DFT results

Q: What does LAK on r2SCAN geometries give for an O atom (bonded to 1 Ga and 2 Zn; 3.79 Å from the defect) at interstitial H (charge -1; as a hydroxyl; nearest metals Zn at 2.5 Å, In at 2.6 Å, Zn at 2.6 Å, In at 3.0 Å and Zn at 3.0 Å) in low-density amorphous InGaZnO4 (4.75 g/cm³) (remark: such values missed their lab check; a learned potential made the glass; it may ionize in a larger cell; metals trap two of the electrons, and in HSE06 such forms are almost never as stable as charge +1; the sign means little, as η is near 1)?
A: The ¹⁷O quadrupole coupling C_Q (eQV_zz/h) is 2.70 MHz.